Calculated properties

gaseous HfF4(OMe2) (name: (dimethyl ether)tetrafluorohafnium) was studied in binary-encounter-Bethe (BEB) theory on Hartree-Fock orbitals with an ωB97M-V threshold (remark: not checked against measurements; Hartree-Fock's electronic state may differ from DFT's), where its total electron-impact ionization cross section Q_ion(100 eV) equals 13.2 Å², its total electron-impact ionization cross section Q_ion(200 eV) equals 11.8 Å², its total electron-impact ionization cross section Q_ion(500 eV) equals 7.66 Å² and its total electron-impact ionization cross section Q_ion(1000 eV) equals 4.83 Å².

an N dangling bond (backed by two Si) near the interface of Si3N4 on Si(001) (0.1 Å into the amorphous Si3N4 from interface 1, total charge 0, reaction: N• + H2 → N-H + H) was studied in r2SCAN+rVV10 + transition-state theory with a kT/h prefactor (remark: one path at one site in one model; the released atom ends up bonded, not free; a carrier stays in the bands, so the reacting atoms have another charge; not checked against measurements), where its common logarithm of the forward rate coefficient in s⁻¹, with zero-point correction, at 125 °C equals 6.7, its common logarithm of the forward rate coefficient in s⁻¹, with zero-point correction, at 400 °C equals 9.4, its log10(k_rev/s⁻¹) with zero-point energy correction at 125 °C equals -1.5 and its log10(k_rev/s⁻¹) with zero-point energy correction at 400 °C equals 4.6.

Within DFT-r2SCAN, Sb on Ga's site in α-Ga2O3 [R-3c] (remark: this charge state isn't settled) is found to have a nearest-neighbor Sb-O distance (charge state +2) of 1.95 Å, a Δr(Sb) from the lattice site, q = +2 of 0.09 Å, a nearest-neighbor Sb-O distance (charge state +1) of 2.07 Å, a Δr(Sb) from the lattice site, q = +1 of 0.04 Å, a nearest-neighbor Sb-O distance (charge state 0) of 2.15 Å and a Δr(Sb) from the lattice site, q = 0 of 0.20 Å.

Within vdW-DF2, AlMe3 adsorbed on bare RuO2(110) (coverage 0.85 per nm², intact) (remark: at best metastable, as a reacted form is lower in r2SCAN+rVV10) is found to have a shortest adsorbate–surface Al–O distance of 1.86 Å.

Within LAK on r2SCAN geometries, an In atom (bonded to 6 O; 2.97 Å from the defect) at interstitial H (charge -1; as a hydroxyl; nearest metals Zn at 2.5 Å, Ga at 2.6 Å, Ga at 2.6 Å, Zn at 2.7 Å and In at 3.0 Å) in amorphous-phase InGaZnO4 (remark: such values missed their lab check, which had only other elements; a learned potential made the glass; it may ionize in a larger cell; metals trap two of the electrons, and in HSE06 such forms are almost never as stable as charge +1; includes a lasting rearrangement of the glass) is found to have a C_Q(¹¹⁵In) of 184 MHz.

Within ωB97M(2)//PBE0-D3(BJ), the gas-phase reaction GaMe2(NHiPr) → GaMe2(NH2) + propene (remark: not checked against measurements) is found to have an enthalpy of activation at 298 K (one step) of 299.8 kJ/mol.

an isolated pair of neutral C and W atoms (lowest electronic state found, relative to the separate atoms) was studied in scalar-relativistic ωB97M-V (remark: not checked against measurements), where its interaction energy ΔE_int at 0.5 Å equals 674.5 eV, its interaction energy ΔE_int at 0.6 Å equals 374.6 eV and its interaction energy ΔE_int at 0.7 Å equals 213.7 eV.

Within harmonic transition-state theory on rev-vdW-DF2, the reaction NH* → H* + N* on Si-terminated tetragonal MoSi2(112) (remark: this method missed its lab check on barriers) is found to have a log10 k_fwd (s⁻¹) at 200 °C of 1.3, a log10 k_fwd (s⁻¹) at 300 °C of 3.4 and a log10 k_fwd (s⁻¹) at 400 °C of 4.8.